First-principles data

* h-BN [P63/mmc], Ta atom occupying a B lattice site (Ta(B)): r2SCAN+rVV10 tantalum Bader net charge at a total defect charge of +2 2.54 e, tantalum Bader net charge at a total defect charge of +1 2.23 e, tantalum Bader net charge at a total defect charge of 0 2.00 e, tantalum Bader net charge at a total defect charge of -1 1.89 e, tantalum Bader net charge at a total defect charge of -2 1.76 e
* 4H-SiC [P63mc], Ta on Si's site, on the 2a site with 4 C neighbours at a mean 1.88 Å: DFT-r2SCAN tantalum Bader net charge at a total defect charge of +1 2.18 e